Computed values

With PBE, we obtain for YSc2InN4 in P4/mmm an elastic tensor component C44 of 131.6 GPa.
With r2SCAN, we obtain for NbNiSi in F-43m an elastic tensor component C44 of 83.32 GPa, a Poisson's ratio (Voigt–Reuss–Hill average) of 0.317, a longitudinal acoustic velocity (polycrystalline average) of 6.652 km s⁻¹, a vt (polycrystal) of 3.441 km s⁻¹ and a Debye characteristic temperature from elastic data of 465.5 K.
Calculations on thallium lead iodide in Pm-3m with MS2 yield an elastic tensor component C44 of 2.12 GPa and a Poisson's ratio (Voigt–Reuss–Hill average) of 0.338.
Calculations on CdZn3S2Se2 in P3m1 with Stillinger-Weber (force field) yield an elastic tensor component C44 of 28.74 GPa, a Poisson's ratio (Voigt–Reuss–Hill average) of 0.312, a longitudinal acoustic velocity (polycrystalline average) of 4.858 km s⁻¹, a vt (polycrystal) of 2.539 km s⁻¹ and a Debye characteristic temperature from elastic data of 300.1 K.